Simulation summary

Task: estimate the r²SCAN+rVV10 result for the etch reaction MgF2(s) + 2 CF3COOH(g) → Mg(CF3COO)2(g) + 2 HF(g) of bulk solid MgF2 in P42/mnm.
Answer: overall reaction energy, normalised to the number of atoms removed 3.43 eV

Q: What does ωB97M-V//r²SCAN+rVV10 give for the reaction Hf* + 4 F* + 2 H(Me2amd)(g) → Hf vacancy + HfF2(Me2amd)2(g) + 2 HF(g) (Me2amd = N,N'-dimethylacetamidinate) at a top Hf atom (originally bonded to 6 F) on amorphous HfF4 (1.39 nm² cell) (remark: r2SCAN+rVV10 missed its lab check on which materials etch; one site of one small amorphous model)?
A: The overall reaction energy, normalised to the number of atoms removed is 3.58 eV.

Q: What does r²SCAN+rVV10 give for the reaction Pd* + 2 Cl* + 2 CH3OH(g) → Pd vacancy + Pd(OCH3)2(g) + 2 HCl(g) at a top Pd atom (originally bonded to 4 Cl) on α-PdCl2(110) (1.55 nm² cell) (remark: this method missed its lab check on which materials etch)?
A: The overall reaction energy, normalised to the number of atoms removed is 6.49 eV.

Q: What does rev-vdW-DF2//r²SCAN+rVV10 give for the etch reaction SnF4(s) + C2H6(g) → SnF3(C2H5)(g) + HF(g) of bulk solid SnF4 in I4/mmm (remark: only r2SCAN+rVV10 has a lab check's verdict)?
A: The overall reaction energy, normalised to the number of atoms removed is 1.66 eV.

Q: What does ωB97M-V//r²SCAN+rVV10 give for the reaction Hf* + 4 F* + 3 Sn(acac)2(g) → Hf vacancy + HfF(acac)3(g) + 3 SnF(acac)(g) at a top Hf atom (originally bonded to 6 F) on HfF4(-111) (1.78 nm² cell) (remark: r2SCAN+rVV10 missed its lab check on which materials etch)?
A: The overall reaction energy, normalised to the number of atoms removed is 1.95 eV.

Task: estimate the rev-vdW-DF2//r²SCAN+rVV10 result for the reaction Zr* + 4 F* + 2 Hacnac(g) → ZrF2(acnac)2(g) + 2 HF(g) (acnac = 4-iminopent-2-en-2-olate) at the added Zr atom (originally bonded to 6 F) on β-ZrF4(100) with one added ZrF4 unit (1.54 nm² cell) (remark: r2SCAN+rVV10 missed its lab check on which materials etch).
Answer: overall reaction energy, normalised to the number of atoms removed 1.44 eV

Q: What does rev-vdW-DF2//r²SCAN+rVV10 give for the reaction Sc* + 3 F* + 2 Htfac(g) → Sc vacancy + ScF(tfac)2(g) + 2 HF(g) (tfac = trifluoroacetylacetonate) at a top Sc atom (originally bonded to 5 F) on ScF3(100) at its fivefold site (1.62 nm² cell) (remark: r2SCAN+rVV10 missed its lab check on which materials etch; includes a rearrangement of the surface; the vacancy's form may be peculiar to r2SCAN+rVV10)?
A: The overall reaction energy, normalised to the number of atoms removed is 4.05 eV.

Q: What does HSE06-D3(BJ)//r²SCAN+rVV10 give for the reaction La* + 3 F* + 3 Htfac(g) → La vacancy + La(tfac)3(g) + 3 HF(g) (tfac = trifluoroacetylacetonate) at a top La atom (originally bonded to 9 F) on LaF3(0001) (1.33 nm² cell) (remark: r2SCAN+rVV10 missed its lab check on which materials etch)?
A: The overall reaction energy, normalised to the number of atoms removed is 4.83 eV.